First-principles data

r2SCAN+rVV10 predicts that a W atom (in C5O5W; bonded to 5 C, and to O of the surface) of the adsorbed product of the step W(CO)6 → W(CO)5* + CO on surface-hydroxylated (0001) α-Al2O3 (areal density of bridging OH = 15.3 nm⁻²) (coverage 0.73 per nm²) (remark: the product may have lower forms) has a W-C bond length (min) of 1.96 Å, a maximum W–C bond length of 2.04 Å, an interatomic distance of the W-O bond (adsorbate to substrate) of 2.36 Å and a perpendicular height above the outermost heavy atom of the adsorbate-free substrate of 2.5 Å.